1. Ca2RhO5 (Pna21, #33): r2SCAN meta-GGA atomic volume 12.3 Å^3/atom